First-principles data

MoSi₂ (space group I4/mmm), Si-site Bi, Δμ_i ≤ 0 and vacancy E_f ≥ 0 as the only bounds on the rich limits, no limits from other compounds
functional: PBEsol on r²SCAN geometries
remark: not checked against measurements; may not be converged with the cell's size
solution energy (Mo-rich, Bi from bulk Bi): 3.02 eV
solution energy (Si-rich, Bi from bulk Bi): 3.92 eV

TiSi₂ (space group Fddd), vanadium interstitial defect
functional: RPBE on r²SCAN geometries
remark: not checked against measurements
solution energy (against bulk V): 2.51 eV

Ta₅N₆ (space group P6₃/mcm), W interstitial defect
functional: RPBE on r²SCAN geometries
remark: not checked against measurements
solution energy (against bulk W): 3.73 eV

NbC (space group Fm3̄m), Nb-site Os
functional: RPBE on r²SCAN geometries
remark: not checked against measurements; the ideal crystal is unstable in this method
solution energy (against bulk Os and bulk Nb): 3.67 eV